DFT results

rhombohedral InMoF₆ (R3̄, No. 148) | r²SCAN+U | bulk modulus: 24 GPa
Zn2TiON2 (Cmc21) | r2SCAN meta-GGA | bulk modulus: 131 GPa
(100)-oriented monoclinic SiAsS surface (C2/m, No. 12) | r²SCAN+rVV10 | ionization potential: 5.3 eV
TiZn₂ Laves phase, no spin | r2SCAN meta-GGA | shear modulus: 79.3 GPa | Young's modulus: 196 GPa
CsInH4 (I41/amd) | the RPA on a reaction (on r²SCAN's orbitals) | mean energy to give off all its H2 by the RPA: 0.14 eV per molecule
tetragonal Bi₂O₂Te (I4/mmm, No. 139) | r2SCAN meta-GGA | energy of formation: -1.0 eV per atom
tetragonal YFe₂Si₂ (I4/mmm, No. 139), u: 6.5, double counting: fixed, bands: pbesol, kelvin: 600 | PBEsol+DMFT at 600 K with U = 6.5 eV and a fixed double counting, paramagnetic | paramagnet's gap by DMFT: 0.0 eV | mass enhancement by DMFT: 1.42 | electronic heat capacity coefficient γ by DMFT, per formula unit: 14.6 mJ/(mol K²) | paramagnet's largest lasting local moment along one axis by DMFT: 0.37 μB | largest instantaneous local moment along one axis by DMFT: 1.71 μB
orthorhombic Rb₂PtTe₂ (Immm, No. 71) | the RPA on a reaction (on r²SCAN's orbitals) | energy given off on taking up O2 by the RPA: 4.07 eV per molecule
MgCoGa (Cmcm), (001) surface | r2SCAN meta-GGA | work function: 3.3 eV
KCu4S3 (P4/mmm) | r2SCAN meta-GGA | energy of formation: -0.5 eV per atom
Pr4Ga3Ge (Pmm2) | r2SCAN meta-GGA | volume: 27 Å³ per atom
(100)-oriented monoclinic HAsO₃ surface (P2₁/c, No. 14) | r²SCAN+rVV10 | surface energy: 0.1 J/m²
triclinic CuMnP₂Se₆ (P1, No. 1) | r²SCAN+rVV10 | largest atomic moment: 4.25 μB | magnetisation: 0.21 T | size of the spin polarisation at Fermi level: 100 % | lead of parallel spins over the best other order: 7 meV per magnetic atom
rhombohedral FeCo₃Ni₃ (R3, No. 146) | r2SCAN meta-GGA | density: 9.01 g/cm³ | energy above competing phases: 50 meV/atom | cohesive energy: 4.72 eV/atom | states at Fermi level: 0.81 per eV per atom
trigonal FeCo₄Al (P3m1, No. 156) | r2SCAN meta-GGA | largest atomic moment: 2.99 μB | magnetisation: 1.65 T | size of the spin polarisation at Fermi level: 57 % | lead of parallel spins over the best other order: 97 meV per magnetic atom
hexagonal NaSrP (P6̄2m, No. 189) | derived from diffusion Monte Carlo on cohesion (with LDA's fixed nodes) and from the RPA on formation and cohesion (on r²SCAN's orbitals) | shortfall of the RPA's cohesive energy: 0.07 eV per atom